Calculated properties

When orthorhombic barium chloride [Pnma] is calculated with HSE06@PBE, the calculated smallest direct gap is 6.444 eV.

When a (110)-cut slab of aluminum nitride (AlN) (approximately 11 Å thick) is calculated with HSE06, the calculated smallest direct gap is 4.007 eV.

When the (11-20) CSi7 surface [P3m1] (film thickness 9.1 Å) is calculated with PBE, the calculated smallest direct gap is 0.661 eV.

When the (11-20) ferroelectric lithium niobate surface (film thickness 7.6 Å) is calculated with optB86b-vdW, the calculated smallest direct gap is 2.656 eV. Measurements on bulk LiNbO3 (R3c) find a smallest direct gap of 4.3 eV (single crystal, 298 K, direct transition).